Calculated properties

| Formula | Space group | Method | Mean distance from Se to its nearest neighbour [Å] |
|---|---|---|---|
| Ba2Se3S | P1 | PBE | 2.401 |